InOSc₃ (R-3m, #166) was studied in optPBE-vdW, where its average DOS within approximately ±0.4 eV of the Fermi level equals 0.727 states/eV per atom.